Computed values

## Ge in Fd-3m, ordered alloy with Pb on 1 of 16 Ge sites, neutral Ge15Pb cell of symmetry F-43m
r2SCAN results
remark: good to about 1 Å³
volume difference from the pure host crystal per lead atom: 16.6 Å3